First-principles data

1. F substituting for one Rh atom at a depth of 1.8 Å in Rh(100): rev-vdW-DF2 (remark: metastable, as the impurity lies over 1 eV lower away from the site) z(F) − z(top atoms of clean surface) -2.36 Å, F offset from the lattice site 0.54 Å, minimum F–Rh interatomic distance 2.34 Å, QTAIM charge of F -0.66 e, largest atomic displacement in the host lattice 0.09 Å
2. F penetration TS at CoSi<sub>2</sub>(111) (Si-terminated), 2 F adatoms per cell (4.0 per nm²), the least tightly bound one between its lowest-energy adsorbed and absorbed (up to 2.58 Å deep) states, the rest staying on the surface: rev-vdW-DF2 z(F) − z(top atoms of clean surface) -2.07 Å, minimum F–Si interatomic distance 2.06 Å, minimum F–Co interatomic distance 2.08 Å, distance between F and its nearest F neighbour in the adsorbed layer 4.05 Å, QTAIM charge of F -0.84 e
3. transition state for diffusion of F into the Si-terminated C54-TiSi2(111) surface, axes a < b < c, the most weakly bound atom of an adsorbed layer of 10.3 F atoms/nm² (7 per cell), with the others left on the surface, between its most stable site up to 2.15 Å deep and that 2.15 to 4.3 Å deep: rev-vdW-DF2 (remark: the clean surface is partly reconstructed; the layer reconstructs the surface, and other reconstructions may be lower; the saddle leads to a state with a displaced host atom) z(F) − z(top atoms of clean surface) -3.26 Å, minimum F–Si interatomic distance 2.01 Å, minimum F–Ti interatomic distance 2.08 Å, distance between F and its nearest F neighbour in the adsorbed layer 5.32 Å, QTAIM charge of F -0.92 e
4. fluorine interstitial in the subsurface region of W(110), adsorbate density 5.3 F nm⁻² (3/cell), lowest-energy subsurface position of the weakest-bound atom for depths down to 2.15 Å, remaining adsorbates on the surface: rev-vdW-DF2 z(F) − z(top atoms of clean surface) -0.45 Å, minimum F–W interatomic distance 2.08 Å, distance between F and its nearest F neighbour in the adsorbed layer 2.58 Å, QTAIM charge of F -0.80 e
5. Co/Si-terminated CoSi(100) with one Co atom 3.0 Å below the surface replaced by F, F does not stay on-site when relaxed: rev-vdW-DF2 z(F) − z(top atoms of clean surface) -2.62 Å, F offset from the lattice site 0.93 Å, minimum F–Si interatomic distance 1.79 Å, minimum F–Co interatomic distance 2.18 Å, QTAIM charge of F -0.91 e, largest atomic displacement in the host lattice 0.54 Å
6. one F solute atom at a top-plane substitutional site of the Ru(10-15) stepped surface, relaxed F position: off-site: rev-vdW-DF2 z(F) − z(top atoms of clean surface) 1.16 Å, F offset from the lattice site 2.09 Å, minimum F–Ru interatomic distance 2.06 Å, QTAIM charge of F -0.64 e, largest atomic displacement in the host lattice 0.11 Å